According to r2SCAN meta-GGA, an In atom (bonded to 5 O; 3.98 Å from the defect) at interstitial H (charge -1; as H on metal; nearest metals Zn at 1.6 Å, In at 2.0 Å, In at 2.7 Å, Ga at 3.1 Å and In at 3.4 Å) in a-In–Ga–Zn–O with cation ratio In:Ga:Zn = 3:1:1 (remark: not checked against measurements; a learned potential made the glass; usually not the lowest form at this charge; without the cell's charged background, about 0.2 eV higher per unit of positive charge; with the core hole its sign may differ) has an initial-state In 1s binding energy relative to the average for indium in the defect-free film of 0.24 eV and an initial-state In 1s core-level shift (CLS) from the same atom's binding energy in the pristine structure of -0.08 eV.

At the r2SCAN meta-GGA level, an In atom (bonded to 5 O; 3.92 Å from the defect) at interstitial H (charge -1; as H on metal; nearest metals In at 1.9 Å, In at 2.0 Å, In at 2.2 Å, In at 3.0 Å and Zn at 3.3 Å) in amorphous oxide of In and Zn in the atomic ratio 2:1 (remark: not checked against measurements; a learned potential made the glass; usually not the lowest form at this charge; includes a lasting rearrangement of the glass; without the cell's charged background, about 0.2 eV higher per unit of positive charge; with the core hole its sign may differ) shows an initial-state In 1s binding energy relative to the average for indium in the defect-free film of 0.00 eV and an initial-state In 1s core-level shift (CLS) from the same atom's binding energy in the pristine structure of 0.03 eV.

At the r2SCAN meta-GGA level, an In atom (bonded to 5 O; 3.62 Å from the defect) at an O vacancy (charge +2; the missing O was bonded to 1 In and 2 Ga; nearest metals Ga at 2.1 Å, In at 2.2 Å, Ga at 2.6 Å, Ga at 2.8 Å and In at 3.6 Å) in amorphous oxide of In and Ga in the atomic ratio 2:1 (remark: not checked against measurements; a learned potential made the glass; includes a lasting rearrangement of the glass; without the cell's charged background, about 0.2 eV higher per unit of positive charge; with the core hole its sign may differ) shows an initial-state In 1s binding energy relative to the average for indium in the defect-free film of -0.50 eV and an initial-state In 1s core-level shift (CLS) from the same atom's binding energy in the pristine structure of -0.07 eV.

According to r2SCAN meta-GGA, an In atom (bonded to 5 O; 3.54 Å from the defect) at interstitial H (charge -1; as H on metal; nearest metals Ga at 1.7 Å, Zn at 1.7 Å, Ga at 2.4 Å, In at 2.9 Å and In at 2.9 Å) in a-In–Ga–Zn–O with cation ratio In:Ga:Zn = 3:2:1 (remark: not checked against measurements; a learned potential made the glass; usually not the lowest form at this charge; without the cell's charged background, about 0.2 eV higher per unit of positive charge; with the core hole its sign may differ) has an initial-state In 1s binding energy relative to the average for indium in the defect-free film of 0.14 eV and an initial-state In 1s core-level shift (CLS) from the same atom's binding energy in the pristine structure of 0.08 eV.

At the r2SCAN meta-GGA level, an In atom (bonded to 5 O; 4.00 Å from the defect) at an O vacancy with one H 2.5 Å away (charge -1; as H on metal; the missing O was bonded to 3 In; the metals nearest to the vacant site are In at 1.9 Å, In at 2.2 Å, In at 2.4 Å, In at 2.5 Å and Ga at 3.6 Å) in a-In–Ga–Zn–O with cation ratio In:Ga:Zn = 5:1:6 (remark: not checked against measurements; a learned potential made the glass; it may ionize in a larger cell; metals trap two of the electrons, and in HSE06 such forms are almost never as stable as charge +1; includes a lasting rearrangement of the glass; without the cell's charged background, about 0.2 eV higher per unit of positive charge; with the core hole its sign may differ) shows an initial-state In 1s binding energy relative to the average for indium in the defect-free film of 0.59 eV and an initial-state In 1s core-level shift (CLS) from the same atom's binding energy in the pristine structure of 0.08 eV.

At the r2SCAN meta-GGA level, an In atom (bonded to 6 O; 3.77 Å from the defect) at an O vacancy (charge +2; the missing O was bonded to 4 In; nearest metals In at 2.4 Å, In at 2.4 Å, In at 2.5 Å, In at 2.6 Å and Zn at 3.7 Å) in amorphous oxide of In and Zn in the atomic ratio 5:1 (remark: not checked against measurements; a learned potential made the glass; without the cell's charged background, about 0.2 eV higher per unit of positive charge; with the core hole its sign may differ) shows an initial-state In 1s binding energy relative to the average for indium in the defect-free film of 0.37 eV and an initial-state In 1s core-level shift (CLS) from the same atom's binding energy in the pristine structure of -0.04 eV.

At the r2SCAN meta-GGA level, an In atom (bonded to 6 O; 3.88 Å from the defect) at an O vacancy holding two H (charge 0; as two H on metals; the missing O was bonded to 2 In and 2 Zn; nearest metals In at 2.0 Å, Zn at 2.0 Å, Zn at 2.2 Å, In at 2.7 Å and Ga at 3.3 Å) in non-crystalline InGaZnO$_4$ formed by cooling at 3 kelvin per picosecond (remark: not checked against measurements; a learned potential made the glass; with the core hole its sign may differ) shows an initial-state In 1s binding energy relative to the average for indium in the defect-free film of -0.03 eV and an initial-state In 1s core-level shift (CLS) from the same atom's binding energy in the pristine structure of 0.13 eV.

At the r2SCAN meta-GGA level, an In atom (bonded to 5 O and 1 H; to 6 O without the defect; 1.93 Å from the defect) at an O vacancy holding two H (charge 0; as two H on metals; the missing O was bonded to 4 In; nearest metals In at 2.2 Å, In at 2.2 Å, In at 2.2 Å, In at 2.4 Å and In at 3.7 Å) in amorphous oxide of In and Ga in the atomic ratio 3:1 (remark: not checked against measurements; a learned potential made the glass; with the core hole its sign may differ) shows an initial-state In 1s binding energy relative to the average for indium in the defect-free film of 0.31 eV and an initial-state In 1s core-level shift (CLS) from the same atom's binding energy in the pristine structure of 0.37 eV.

According to r2SCAN meta-GGA, an In atom (bonded to 6 O; 3.92 Å from the defect) at interstitial H (charge +1; as a hydroxyl; nearest metals Ga at 2.5 Å, In at 2.6 Å, In at 2.8 Å, In at 2.8 Å and In at 3.1 Å) in a-In–Ga–Zn–O with cation ratio In:Ga:Zn = 2:3:1 (remark: not checked against measurements; a learned potential made the glass; without the cell's charged background, about 0.2 eV higher per unit of positive charge; with the core hole its sign may differ) has an initial-state In 1s binding energy relative to the average for indium in the defect-free film of 0.32 eV and an initial-state In 1s core-level shift (CLS) from the same atom's binding energy in the pristine structure of 0.06 eV.

According to r2SCAN meta-GGA, an In atom (with a share of the trapped electrons; neighbours O at 2.09, 2.18, 2.23 and 2.42 Å; nearest metal Ga at 2.58 Å; 3.24 Å from the defect) at an O vacancy holding one H (charge -1; as H on metal; the missing O was bonded to 3 Ga; nearest metals Ga at 1.7 Å, Ga at 1.8 Å, Ga at 2.2 Å, In at 3.2 Å and Ga at 3.4 Å) in amorphous oxide of In and Ga in the atomic ratio 1:5 (remark: not checked against measurements; a learned potential made the glass; metals trap two of the electrons, and in HSE06 such forms are almost never as stable as charge +1; without the cell's charged background, about 0.2 eV higher per unit of positive charge; with the core hole its sign may differ) has an initial-state In 1s binding energy relative to the average for indium in the defect-free film of 0.13 eV and an initial-state In 1s core-level shift (CLS) from the same atom's binding energy in the pristine structure of 0.50 eV.

At the r2SCAN meta-GGA level, an In atom (bonded to 6 O; 3.94 Å from the defect) at an O vacancy with one H 3.0 Å away (charge -1; as H on metal; the missing O was bonded to 1 Ga and 2 Zn; the metals nearest to the vacant site are Ga at 1.6 Å, Zn at 1.7 Å, Zn at 2.0 Å, Zn at 3.0 Å and Zn at 3.2 Å) in amorphous In-Ga-Zn oxide (In:Ga:Zn = 5:1:3) (remark: not checked against measurements; a learned potential made the glass; it may ionize in a larger cell; metals trap two of the electrons, and in HSE06 such forms are almost never as stable as charge +1; without the cell's charged background, about 0.2 eV higher per unit of positive charge; with the core hole its sign may differ) shows an initial-state In 1s binding energy relative to the average for indium in the defect-free film of 0.29 eV and an initial-state In 1s core-level shift (CLS) from the same atom's binding energy in the pristine structure of -0.05 eV.

According to r2SCAN meta-GGA, an In atom (bonded to 6 O; to 5 O without the defect; 2.88 Å from the defect) at interstitial H (charge +1; as a hydroxyl; nearest metals Zn at 2.5 Å, Zn at 2.5 Å, Zn at 2.7 Å, Zn at 2.7 Å and In at 2.8 Å) in amorphous oxide of In and Zn in the atomic ratio 1:2 (remark: not checked against measurements; a learned potential made the glass; without the cell's charged background, about 0.2 eV higher per unit of positive charge; with the core hole its sign may differ) has an initial-state In 1s binding energy relative to the average for indium in the defect-free film of -0.43 eV and an initial-state In 1s core-level shift (CLS) from the same atom's binding energy in the pristine structure of -0.29 eV.